DFT results

According to r²SCAN, the point defect V_In (q = 0) (next to 9 In) in CoIn8 [P31m] (27 atoms/cell) has a density of states within about 0.4 eV of the Fermi energy of 0.557 states/eV per atom.
At the r2SCAN+rVV10 level, the (100) surface of CaCu2GeS4 [I-42m] (11.6 Å film) shows an ionisation energy of 5.11 eV.